First-principles data

Formula	Space group	Case	Functional	Remark	Maximum site-projected spin moment [μB]
La2FeScO6	P4/mmm	-	DFT-HSE06	doubtful	2.595
SrCuNiF6	P-31c	-	DFT-r2SCAN	-	1.750
ScVBr6	P-31m	-	DFT-HSE06	doubtful: the run may have ended in a false, metastable or unconverged electronic or spin state	1.925
Fe3V2Sn3	Ibam	-	DFT-PBE	-	2.350
Hf2MoTiO8	P-4m2	-	DFT-PBEsol	doubtful	1.601
Rb2MnS2	Ibam	-	PBE0	not the ground state	4.309
nickel(II) oxide (NiO)	-	two-dimensional (2D) nanosheet	DFT-HSE06	doubtful: the run may have ended in a false, metastable or unconverged electronic or spin state	0.918
MgNiTi2O6	R3	-	revPBE	-	1.512
PrBi2O4Br	P4/mmm	-	PBE+U	-	1.907
K2MnO2	Ibam	-	PBE+U	-	4.470
MnZnO2	P1	-	DFT-PBE	-	3.775
Sr3FeN3	P63/m	in the unit cell of Ba3FeN3	DFT-PBEsol	-	1.608
Na4Mn4PAs3	P4mm	+1.6% biaxial strain in the (100) plane	DFT (LDA)	-	3.738
NaNiV2O7	P2/c	-	PBE+U	-	1.350
Na2BaV4O12	P4/mmm	-	PBE+U	-	0.000
Ag2NiFeF7	Imma	-	PBE+U	-	4.420